Simulation summary

r2SCAN+rVV10 predicts that Ba₂HfS₄(001) [I4/mmm] with an Al(111) [Fm3̄m] overlayer (remark: this method failed a lab check: work of separation) has an interface separation energy of 0.70 J/m^2.